First-principles data

Compound & Symmetry & System & Functional & Result & measured \\
\hline
SnGeO3 & R-3 & - & r²SCAN & ρ$_{calc}$ 5.15 g/cm^3; E$_{coh}$ 4.80 eV per atom & - \\
NiFe$_2$O$_4$ (nickel ferrite) & P4$_1$22 & - & r²SCAN+U & ρ$_{calc}$ 5.34 g/cm^3; E$_{hull}$ (compound itself excluded from the hull) -32 meV/atom & NiFe2O4 (spinel, Fd-3m): density = 5.38 g/cm³ (298 K) \\
LaNiGe$_2$ & Cmcm & - & r²SCAN & ρ$_{calc}$ 7.36 g/cm^3; E$_{hull}$ (compound itself excluded from the hull) -47 meV/atom; E$_{coh}$ 4.90 eV per atom; DOS at E$_F$ 0.45 per eV per atom & - \\
BaBi$_4$Ti$_4$O$_{15}$ (barium bismuth titanate) & Cmc2$_1$ & - & r²SCAN & ρ$_{calc}$ 7.44 g/cm^3 & BaBi4Ti4O15 (bismuth layer structure): density = 7.473 g/cm³ (theoretical (X-ray) density) \\
CsAgTe & P$\bar{1}$ & no spin & r²SCAN+rVV10 & ρ$_{calc}$ 5.29 g/cm^3; E$_{coh}$ 2.89 eV per atom & - \\
HgIn$_2$SiSe$_4$S$_2$ & P$\bar{4}$ & - & r²SCAN+rVV10 & ρ$_{calc}$ 5.24 g/cm^3; E$_{hull}$ (compound itself excluded from the hull) 85 meV/atom; E$_{coh}$ 3.32 eV per atom & - \\
In4Se3 & Pnnm & - & r²SCAN+rVV10 & ρ$_{calc}$ 5.96 g/cm^3; E$_{hull}$ (compound itself excluded from the hull) 9 meV/atom; E$_{coh}$ 3.22 eV per atom & - \\
PbLa$_2$Sb$_2$Te$_3$ & Cmcm & - & r²SCAN+rVV10 & ρ$_{calc}$ 7.32 g/cm^3; E$_{hull}$ (compound itself excluded from the hull) 35 meV/atom; E$_{coh}$ 4.29 eV per atom; DOS at E$_F$ 0.22 per eV per atom & - \\